Computed values

orthorhombic Ba1 Hg2 [Imma, no. 74], substitutional Au on the Hg site (Au_{Hg}), substitution level 1/16 by HSE06 → substitution energy E_sub -0.26 eV
triclinic In4 O12 Sn3 [P1, no. 1], substitutional Mg on the In site (Mg_{In}) (site 3 of 4), substitution level 1/8 by r²SCAN+D3(BJ) → substitution energy E_sub 0.05 eV
triclinic FeTi2O5 (iron dititanate) [P-1, no. 2], substitutional S on the O site (S_{O}) (next to 2 Fe and 2 Ti), substitution level 1/20 by PBEsol (remark: doubtful: it relaxed to a cell whose proportions differ from the given one's by over 8%) → substitution energy E_sub 3.34 eV
monoclinic Mg1 Zr2 [C2/m, no. 12], substitutional Sc on the Zr site (Sc_{Zr}), substitution level 1/24 by PBEsol → substitution energy E_sub -0.23 eV
CaAu2In [P63/mmc], Zn substituting for In, 1 in 8 by LDA (remark: doubtful: it includes the strain energy of another functional's geometry) → substitution energy E_sub 0.37 eV
tetragonal Te2 Zr3 [I4/mmm, no. 139], substitutional I on the Te site (I_{Te}), substitution level 1/10 by rVV10 → substitution energy E_sub 0.11 eV
LuTaO4 [P2/c], P substituting for O (4-fold site), 1 in 16 by r2SCAN → substitution energy E_sub 7.79 eV
SrCu2O3 [Pmmn], Br substituting for O (6-fold site), 1 in 24 by HSE06 (remark: doubtful: it includes the strain energy of another functional's geometry) → substitution energy E_sub 3.02 eV
monoclinic O8 Sc1 Ta2 Y1 [C2, no. 5], substitutional S on the O site (S_{O}) (site 4 of 4), substitution level 1/16 by r2SCAN → substitution energy E_sub 4.47 eV
rhombohedral CaSnO3 (calcium stannate) [R-3, no. 148], substitutional Ti on the Sn site (Ti_{Sn}), substitution level 1/8 by r2SCAN → substitution energy E_sub -4.27 eV
CaCu2O3 [Pmmn], In substituting for Ca, 1 in 8 by HSE06 (remark: doubtful: it includes the strain energy of another functional's geometry) → substitution energy E_sub 3.04 eV
tetragonal Hf4 In1 Sn1 [P4/mcc, no. 124], substitutional Ta on the Hf site (Ta_{Hf}), substitution level 1/16 by MACE-MPA-0 (machine-learned potential) → substitution energy E_sub 0.74 eV